Relaxed structures from a DFT study of the reaction O-Sn(NMe2)3* + H2S → O-Sn(NMe2)2(SH)* + HNMe2 (co-reactant's ligand exchange; following O-H* + Sn(NMe2)4 → O-Sn(NMe2)3* + HNMe2; the grafted Sn is bonded to one O of the surface) on α-cristobalite SiO2(101) with 4.9 single silanols per nm²

They can include metastable forms, forms that only their symmetry keeps from distorting, and reference structures, such as a clean host or a free molecule. Many lattices were held, and may come from another functional. Learned potentials proposed many of the starting structures, and made any amorphous part.

A slab (4 C, 28 H, 2 N, 64 O, 1 S, 32 Si and 1 Sn atoms), relaxed in r2SCAN+rVV10 with the first 40 atoms held:
132
Lattice="12.8567 0 0 -2.0524 12.6918 0 0 0 27.5" pbc="T T F"
H 7.08 2.814 6
H 3.353 5.987 6
H -0.375 9.16 6
H 8.755 12.333 6
H 1.73 0.184 6.474
H 10.859 3.357 6.474
H 7.132 6.53 6.474
H 3.405 9.703 6.474
O 5.86 1.102 7.332
O 2.133 4.275 7.332
O 11.262 7.448 7.332
O 7.535 10.621 7.332
Si 6.589 2.542 7.355
Si 2.862 5.715 7.355
Si -0.866 8.888 7.355
Si 8.264 12.061 7.355
Si 2.254 0.294 7.843
O 9.266 0.518 7.774
Si 11.383 3.467 7.843
O 5.539 3.691 7.774
Si 7.656 6.64 7.843
O 1.812 6.864 7.774
Si 3.929 9.813 7.843
O 10.942 10.037 7.774
O 0 2.816 7.898
O 9.129 5.989 7.898
O 5.402 9.162 7.898
O 1.675 12.335 7.898
Si 5.232 0.017 8.345
O 2.383 1.84 8.29
Si 1.505 3.19 8.345
O 11.512 5.013 8.29
Si 10.634 6.363 8.345
O 7.785 8.186 8.29
Si 6.907 9.536 8.345
O 4.058 11.358 8.29
O 7.806 2.577 8.414
O 4.078 5.75 8.414
O 0.351 8.923 8.414
O 9.48 12.096 8.414
Si 10.775 11.239 8.848
Si 9.109 1.72 8.853
O 10.409 2.679 8.866
Si 5.377 4.89 8.854
O 6.68 5.846 8.868
Si 1.652 8.066 8.855
O 2.956 9.021 8.867
O -0.773 12.187 8.87
O 5.245 0.65 9.837
O 1.526 3.853 9.808
O 10.675 7.004 9.825
O 6.924 10.173 9.827
O 5.179 4.295 10.346
O 10.515 10.666 10.337
O 8.949 1.148 10.356
O 1.471 7.505 10.363
O 0.141 2.13 11.226
O 9.208 5.331 11.216
O 1.767 11.649 11.219
Si 4.603 0.377 11.296
Si 0.881 3.574 11.251
Si 10.003 6.741 11.261
O 5.505 8.495 11.262
Si 6.276 9.922 11.28
O -0.169 4.753 11.6
O 8.987 7.947 11.601
O 5.257 11.119 11.636
O 3.584 1.572 11.684
Si 11.054 10.838 11.85
Si 9.429 1.361 11.89
Si 5.668 4.494 11.879
Si 1.937 7.696 11.904
O -0.338 10.18 11.971
O 7.149 3.894 12.109
O 10.907 0.764 12.154
O 5.781 6.061 12.244
O 3.414 7.1 12.161
O 9.541 2.929 12.27
O 2.064 3.638 12.341
O 2.021 9.253 12.336
Si 1.172 10.633 12.337
O -1.654 12.391 12.271
O 5.767 0.366 12.422
Si 12.465 1.106 12.376
Si 8.687 4.294 12.356
O 11.154 6.743 12.4
Si 4.972 7.449 12.386
O 7.457 9.944 12.386
Si -0.38 5.877 12.748
Si 8.762 9.067 12.75
O 8.372 0.584 12.828
Si 3.34 2.741 12.786
O 0.89 6.879 12.837
Si 5.072 12.245 12.793
O 4.647 3.702 12.854
O 10.044 10.054 12.852
O 1.254 11.4 13.741
O -0.118 1.796 13.83
O 8.892 5.004 13.817
O 5.207 8.081 13.865
H 0.821 1.847 14.086
H 6.127 8.249 14.118
O 2.868 2.164 14.216
H 9.794 4.955 14.166
O -0.709 5.152 14.171
O 8.42 8.335 14.167
H -0.369 4.256 14.29
H 8.693 7.412 14.252
O 4.981 11.606 14.271
H 4.34 10.904 14.518
H 3.352 1.498 14.797
H 2.015 8.544 14.892
H -1.154 10.815 15.337
H 5.947 0.612 15.427
H 3.572 8.048 15.555
C 2.694 8.673 15.738
Sn 1.537 11.351 15.672
N 3.128 10.074 15.84
H 5.337 2.192 15.953
N 3.94 0.637 16.105
C 5.325 1.116 16.168
S -0.582 10.62 16.54
H 2.185 8.32 16.647
H 4.922 9.649 16.818
H 3.1 2.311 17.04
C 4.026 10.261 16.98
H 4.348 11.302 17.049
H 2.104 0.848 17.131
H 5.771 0.968 17.161
C 3.129 1.223 17.175
H 3.583 9.953 17.94
H 3.537 1.015 18.174
